PBEsol gives tetragonal CuHgNaSe₄Sn (I-4, #82) ((110)-plane biaxial strain: +1.2%) an energy relative to the unstrained cell of 1.763 meV/atom and a mean in-plane stress, positive in tension of 0.883 GPa.

optB88-vdW predicts that LiZn2AlSe4 (I-4) has a shear modulus (Hill average) of 21.57 GPa, a Young's modulus (Hill average) of 56.41 GPa, an elastic constant C11 of 66.71 GPa, an elastic constant C12 of 41.50 GPa and an elastic constant C13 of 38.94 GPa.

HSE06 gives orthorhombic potassium thallium chloride (K₂TlCl₃) (Immm, #71) a lowest optical phonon at the zone centre (negative if imaginary) of 41.72 cm⁻¹.

PET-OMAD-S (machine-learned potential) predicts that tetragonal intermetallic Ti₃W₅ (I-4m2, #119) (remark: without LO-TO splitting) has a highest zone-center phonon of 290 cm-1.